First-principles data

Within DFT (LDA), monoclinic VHfSe4 (P2/m, no. 10) (remark: doubtful: it includes the strain energy of another functional's geometry) is found to have a formation energy of -0.95 eV per atom. Within rSCAN, trigonal HfSTe (P3m1, no. 156) (remark: doubtful: it includes the strain energy of another functional's geometry) is found to have a formation energy of -1.38 eV per atom. antipolar orthorhombic hafnium(IV) oxide was studied in DFT (LDA) (remark: doubtful: it includes the strain energy of another functional's geometry), where its formation energy equals -3.97 eV per atom. Experimentally, HfO2 (phase not stated) has a formation enthalpy of -1136 kJ/mol. monoclinic CuAg (C2/m, no. 12) was studied in MACE-MPA-0 (machine-learned potential), where its formation energy equals 0.09 eV per atom. Within DFT-PBE, Sc2TaNbO8 (P2) (remark: doubtful: it includes the strain energy of another functional's geometry) is found to have a formation energy of -3.16 eV per atom. spinel Ni3O4 was studied in DFT-PBEsol (remark: doubtful: it includes the strain energy of another functional's geometry), where its formation energy equals -0.85 eV per atom. Within DFT (r2SCAN), monoclinic Rh3Li2NaO6 (C2/m, no. 12) is found to have a formation energy of -1.39 eV per atom. monoclinic Al5Co2 (C2/m, no. 12) was studied in DFT (r2SCAN) (remark: doubtful: it includes the strain energy of another functional's geometry), where its formation energy equals -0.28 eV per atom. When Al5Co2 (hexagonal, P63/mmc) is measured, the formation enthalpy is -70 kcal/mol, or -0.434 eV/atom. orthorhombic W2NbHfO8 (Pmmm, no. 47) was studied in DFT-PBEsol, where its formation energy equals -2.43 eV per atom. Within PBE+D3, triclinic ordered Si0.5Ge1.5As2O (P1, no. 1) is found to have a formation energy of -0.44 eV per atom. Within DFT-PBEsol, C40 TaSi2 (P6222) (remark: doubtful: it includes the strain energy of another functional's geometry) is found to have a formation energy of -0.58 eV per atom. When TaSi2 (P6222) is measured, the formation enthalpy is -119.2 kJ/mol (298 K). D019 Co3Nb was studied in SevenNet-0 (machine-learned potential), where its formation energy equals -0.17 eV per atom. Measurements on Co3Nb (phase not stated) find a formation enthalpy of -14.1 kcal/mol (298 K).